Computed values

Calculations on the reaction S-H* + Si2Cl6 → S-Si(SiCl3)Cl2* + HCl (first ligand exchange; SiCl3 = trichlorosilyl) on zinc-blende-structure ZnS(110) with one H₂S on each top Zn, two intact for every one split into SH and H (cell cross-section 1.22 nm² parallel to the surface) with HSE06-D3(BJ)//r2SCAN+rVV10 (remark: not checked against measurements; the reference surface relaxed to a lower form) yield an adsorption energy before reaction (negative if bound) of -0.63 eV, a reaction energy (from the separated reactants to the separated products) of -0.33 eV, a reaction energy (from the separated reactants to the separated products, at the best site found) of -0.50 eV, a reaction energy (from the separated reactants to the adsorbed products, before desorption) of -0.66 eV and a desorption energy of the gaseous product of 0.33 eV.
With r2SCAN+rVV10, we obtain for the reaction N-SiH(NMe2)2* + N → N-Si(NMe2)2* + NH (hydrogen abstraction by a radical; following N-H* + SiH(NMe2)3 → N-SiH(NMe2)2* + HNMe2; the grafted Si is bonded to one NH of the surface) on β-Si₃N₄(0001) with NH₂ at 6.0 × 10¹⁴ cm⁻² and NH at 6.0 × 10¹⁴ cm⁻² (calculated in a cell of 1.50 square nanometers) (remark: not checked against measurements; no other adsorption site was searched) an adsorption energy before reaction (negative if bound) of -0.13 eV.
Calculations on the ligand transfer O* + PCl3 → O-PCl2* + Cl*, which hands Cl to a top Al atom (originally bonded to 3 O) on amorphous Al₂O₃ with an unpassivated surface (simulation cell with a 1.11 nm² cross-section parallel to the surface) with HSE06-D3(BJ)//r2SCAN+rVV10 (remark: not checked against measurements; one patch of a glass that a learned potential made) yield an adsorption energy before reaction (negative if bound) of -0.86 eV, a reaction energy (from the separated reactants to the product) of -2.40 eV and a reaction energy (from the separated reactants to the product, at the best site found) of -2.68 eV.
Calculations on the reaction O-Al(OMe)2* + H2O → O-Al(OH)(OMe)* + MeOH (co-reactant's ligand exchange; following O-H* + Al(OMe)3 → O-Al(OMe)2* + MeOH; the grafted Al is bonded to one O and one OH of the surface) on α-cristobalite SiO2(101) with 4.9 single silanols per nm² (1.63 nm² cell) with r2SCAN+rVV10 (remark: not checked against measurements) yield an adsorption energy before reaction (negative if bound) of -1.08 eV, a reaction energy (from the separated reactants to the separated products) of 1.12 eV, a reaction energy (from the separated reactants to the separated products, at the best site found) of -0.03 eV, a reaction energy (from the separated reactants to the adsorbed products, before desorption) of -0.82 eV and a desorption energy of the gaseous product of 1.94 eV.
Calculations on the ligand transfer F* + HBr → Br* + HF, which hands Br to a top Li atom (originally bonded to 5 F) on (100) LiF surface (simulation cell with a 1.18 nm² cross-section parallel to the surface) with rev-vdW-DF2//r2SCAN+rVV10 (remark: not checked against measurements) yield an adsorption energy before reaction (negative if bound) of -0.26 eV, a reaction energy (from the separated reactants to the separated products) of 0.41 eV, a reaction energy (from the separated reactants to the adsorbed products, before desorption) of 0.06 eV and a desorption energy of the gaseous product of 0.36 eV.
Calculations on the etch step *ZrBr + HBr(g) → *ZrBr-Br + H (on 1 O), where Br is shared with Zr (HBr splitting its H-Br bond; once the site has reacted with 1 HBr) on pristine monoclinic ZrO₂(001) (computational cell spanning 1.07 nm² in the surface plane) with RPBE//r2SCAN+rVV10 (remark: not checked against measurements; the surface is metastable, as it has a lower form) yield an adsorption energy before reaction (negative if bound) of 0.11 eV and a reaction energy (from the separated reactants to the product) of -0.29 eV.
Calculations on the reaction GeCl2(g) + H* → GeHCl2* (insertion in a surface bond) at a surface Si atom on H-covered Si(111) (1.15 nm² cell) with RPBE//r2SCAN+rVV10 (remark: not checked against measurements) yield an adsorption energy before reaction (negative if bound) of 0.09 eV and a reaction energy (from the separated reactants to the product) of -0.04 eV.
With HSE06-D3(BJ)//r2SCAN+rVV10 with a ωB97M-V cluster correction, we obtain for the reaction GeH3Cl(g) → GeH3* + Cl* (dissociative adsorption) at two bonded surface atoms (bare Ge and bare Ge) on Ge(110) surface with all other surface sites capped by H (cell cross-section 1.36 nm² parallel to the surface) (remark: not checked against measurements) an adsorption energy before reaction (negative if bound) of -0.57 eV and a reaction energy (from the separated reactants to the product) of -2.12 eV.
Calculations on the reaction O-H* + Ta(NMe2)5 → O-Ta(NMe2)4* + HNMe2 (first ligand exchange) on hydroxylated hexagonal La2O3(0001), with 10.0 OH per nm² (1.20 nm² cell) with RPBE//r2SCAN+rVV10 (remark: not checked against measurements) yield an adsorption energy before reaction (negative if bound) of 1.51 eV, a reaction energy (from the separated reactants to the separated products) of -0.14 eV, a reaction energy (from the separated reactants to the separated products, at the best site found) of 0.18 eV, a reaction energy (from the separated reactants to the adsorbed products, before desorption) of 0.97 eV and a desorption energy of the gaseous product of -1.11 eV.
Calculations on the ligand transfer F* + AlF(CH3)2 → CH3* + AlF2(CH3), which hands CH3 to a top Zn atom (originally bonded to 4 F and 1 O) on fluorinated ZnO(101̄0) in the wurtzite structure, 11.9×10¹⁴ F/cm² (simulation cell with a 1.34 nm² cross-section parallel to the surface) with RPBE//r2SCAN+rVV10 (remark: not checked against measurements; the surface is metastable, as it has a lower form) yield an adsorption energy before reaction (negative if bound) of -0.49 eV, a reaction energy (from the separated reactants to the separated products) of -0.41 eV, a reaction energy (from the separated reactants to the adsorbed products, before desorption) of -0.79 eV, a desorption energy of the gaseous product of 0.38 eV and a reaction energy (from the separated reactants to the separated products, in the surface's lowest form found) of -0.66 eV.
With r2SCAN+rVV10, we obtain for the reaction O-H* + ZrBr4 → O-ZrBr3* + HBr (first ligand exchange) on hydroxylated HfO₂(1̄11) of the monoclinic phase, with 2.3 terminal and 2.3 bridging OH groups per nm² (calculated in a cell of 1.31 square nanometers) (remark: not checked against measurements; includes a rearrangement of the surface; other bonds change too) an adsorption energy before reaction (negative if bound) of -3.00 eV.
With ωB97M-V//r2SCAN+rVV10, we obtain for the etch step HCl(g) → Cl (on 1 In) + H (on 1 O) (HCl splitting its H-Cl bond, starting over In and O) on bixbyite-structure In₂O₃(111) fluorinated to 10.1 F per nm² (simulation cell with a 1.78 nm² cross-section parallel to the surface) (remark: not checked against measurements; the surface has many forms, and lower ones may exist) an adsorption energy before reaction (negative if bound) of -0.37 eV and a reaction energy (from the separated reactants to the product) of -0.87 eV.
Calculations on the ligand transfer F* + SiCl4 → Cl* + SiFCl3, which hands Cl to a top Ga atom (originally bonded to 5 F; already with 1 Cl in place of as many F) on fivefold site on the (011̄2) surface of GaF₃ (simulation cell with a 2.01 nm² cross-section parallel to the surface) with RPBE//r2SCAN+rVV10 (remark: not checked against measurements) yield an adsorption energy before reaction (negative if bound) of 0.46 eV.
Calculations on the reaction O-AlMe(OiPr)* + H2O → O-Al(OH)(OiPr)* + CH4 (co-reactant's ligand exchange; following O-H* + AlMe2(OiPr) → O-AlMe(OiPr)* + CH4; the grafted Al is bonded to one O and one OH of the surface) on amorphous Ta₂O₅ surface with an OH density of 4.7 nm⁻² (cell cross-section 1.27 nm² parallel to the surface) with ωB97M-V//r2SCAN+rVV10 (remark: not checked against measurements; one patch of a glass that a learned potential made) yield an adsorption energy before reaction (negative if bound) of -0.63 eV, a reaction energy (from the separated reactants to the separated products) of -1.29 eV, a reaction energy (from the separated reactants to the separated products, at the best site found) of -1.39 eV, a reaction energy (from the separated reactants to the adsorbed products, before desorption) of -1.55 eV and a desorption energy of the gaseous product of 0.26 eV.
Calculations on the etch step CHF3(g) → CHF2 (on 1 O and 1 Ti) + F (on 1 Ti) (CHF3 breaking its C-F bond) on bare rutile TiO2(110) (1.15 nm² cell) with HSE06-D3(BJ)//r2SCAN+rVV10 (remark: not checked against measurements; sensitive to the slab's thickness) yield an adsorption energy before reaction (negative if bound) of -0.51 eV and a reaction energy (from the separated reactants to the product) of -1.68 eV.
Calculations on the reaction GaCl3(g) → GaCl2* + Cl* (dissociative adsorption; GaCl2 goes to the Ga atom and Cl to the As atom) at two top atoms that face each other across a trough (bare Ga and bare As) on adsorbate-free GaAs(110) (cell cross-section 1.35 nm² parallel to the surface) with r2SCAN+rVV10 (remark: not checked against measurements) yield an adsorption energy before reaction (negative if bound) of -2.27 eV and a reaction energy (from the separated reactants to the product) of -0.58 eV.